an interstitial O atom close to the interface of amorphous SiO₂ with single-layer MoS₂ (0.2 Å into the monolayer MoS2 from interface 1, bonded to 1 S at charge 0, bonded to 1 S at charge -2) was studied in HSE06+D3(BJ) (remark: one site in one model; one charge is only metastable; includes a wider rearrangement of the stack; not converged with the cell's size; a charge may be bound only by the small cell; this method missed its lab check), where its vertical level above valence band of monolayer MoS2 (charge -2 to -1) equals 2.16 eV, its relaxation energy after the vertical transition (charge -2 to -1) equals 0.23 eV and its mass-weighted displacement ΔQ between the charge states (-1/-2) equals 2.8 amu^½ Å.